## SrTiO3(001) (tetragonal phase, TiO2 termination, no adsorbates), etch step CCl4(g) → CCl3 (on 2 Ti) + Cl (on 1 Ti), where the CCl3 is held only through its Cl, with no bond from its C to the surface (CCl4 breaking its C-Cl bond), 1.21 nm^2 surface supercell
r2SCAN+rVV10 results
remark: the saddle may be that of another motion
Bader charge of the reacting Ti atom at the transition state: 2.30 e
Bader charge of the reacting O atom at the transition state: -1.20 e
Bader charge of the reacting C atom at the transition state: 0.44 e
Bader charge of the reacting Cl atom at the transition state: -0.63 e